Calculated properties

compound & space group & method & cell volume per atom [Å³/atom] \\
\hline
KHI$_2$ & R-3m & PBEsol & 45.0 \\